DFT results

At the DD-r2SCANH level, the point defect Au_Sn in LiNbO3-type zinc metastannate (space group R3c, #161) (1 in 8) shows a M_tot per cell of 1 μ_B and a largest single-site spin moment (m_max) of 0.540 μ_B. At the DD-RSH-CAM level, P substituting for S in Cs2TaSI5 (space group I4mm) (1 in 4) shows a M_tot per cell of 1 μ_B and a largest single-site spin moment (m_max) of 0.286 μ_B. According to r2SCAN+rVV10, Ti substituting for W in 2H-WTe2 (space group P63/mmc) (5.56% Ti) (remark: doubtful: the moment doesn't fit the electron count, so bands are partly filled on this k-mesh) has a M_tot per cell of 1 μ_B and a largest single-site spin moment (m_max) of 0.181 μ_B. According to PBEsol+SOC, the point defect Sr_U in WUB4 (space group Cmmm, #65) (1 in 4) (remark: doubtful) has a M_tot per cell of 1.879 μ_B.